With vdW-DF, we obtain for GaAlNSb (P3m1) (on the lattice of InAlNSb) a density of states N(E) averaged over approximately E_F ± 0.2 eV of 0.316 states/eV per atom.
With PBE, we obtain for orthorhombic Hf2InKSe6 (Amm2, No. 38) a density of states N(E) averaged over approximately E_F ± 0.2 eV of 0.314 states/eV per atom.
Calculations on VSSe (P-6m2) (+1% biaxial strain in the (0001) plane) with PBE yield a density of states N(E) averaged over approximately E_F ± 0.2 eV of 0.507 states/eV per atom, a spin polarisation of the electronic states near the Fermi level of -31.30 % and a largest local magnetic moment (spin contribution) of 0.683 μB.
With r2SCAN+rVV10, we obtain for hexagonal ReSSe (P6_3mc, No. 186) (pressure: 1 GPa) a density of states N(E) averaged over approximately E_F ± 0.2 eV of 0.881 states/eV per atom.
Calculations on trigonal NbTaN2 (P3m1, No. 156) with SCAN yield a density of states N(E) averaged over approximately E_F ± 0.2 eV of 0.234 states/eV per atom and a mean Fermi velocity ⟨v_F⟩ of 3.334 10⁵ m/s.
Calculations on TaNiSi (F-43m) with revPBE yield a density of states N(E) averaged over approximately E_F ± 0.2 eV of 0.755 states/eV per atom and a mean Fermi velocity ⟨v_F⟩ of 3.690 10⁵ m/s.
Calculations on trigonal Zn2AsI (P3m1, No. 156) with LDA yield a density of states N(E) averaged over approximately E_F ± 0.2 eV of 0.162 states/eV per atom and a mean Fermi velocity ⟨v_F⟩ of 5.261 10⁵ m/s.
Calculations on monoclinic Ni3PtGe2Si2 (Pm, No. 6) (biaxially strained by -1% in the (001) plane) with PBEsol yield a density of states N(E) averaged over approximately E_F ± 0.2 eV of 0.350 states/eV per atom.
Calculations on monoclinic niobium diarsenide (NbAs2) (C2/m, No. 12) ([010], [100] shear strain component = +3%) with vdW-DF-C09 (remark: doubtful) yield a density of states N(E) averaged over approximately E_F ± 0.2 eV of 0.092 states/eV per atom.
With PBEsol, we obtain for MoVTe2Se2 (P3m1) (+1.5% biaxial strain in the (0001) plane) a density of states N(E) averaged over approximately E_F ± 0.2 eV of 0.294 states/eV per atom, a spin polarisation of the electronic states near the Fermi level of -42.07 % and a largest local magnetic moment (spin contribution) of 0.711 μB.
Calculations on NiAs-type chromium monotelluride (+2% biaxial strain parallel to (0001), zero out-of-plane strain) with PBE (remark: not the ground state) yield a density of states N(E) averaged over approximately E_F ± 0.2 eV of 1.252 states/eV per atom, a mean Fermi velocity ⟨v_F⟩ of 2.940 10⁵ m/s, a largest local magnetic moment (spin contribution) of 3.450 μB, a strain energy E_s of 6.129 meV/atom and a mean in-plane normal stress in the tension-positive convention of 2.193 GPa. Experimentally, unstrained CrTe (NiAs type, P63/mmc) has an ordered moment of 2.45 μB (for Cr).
Calculations on tetragonal TaBiBa2O6 (P4/mmm, No. 123) (same cell size and shape as Sr2BiTaO6) with vdW-DF2 (remark: doubtful) yield a density of states N(E) averaged over approximately E_F ± 0.2 eV of 0.103 states/eV per atom.